r2SCAN+rVV10 run on AsCl3P2Sr6 (C2/m) finished: electron effective mass at 7° from the normal to the ab plane = 0.45 m0, conduction-band effective mass normal to that direction = 0.47 m0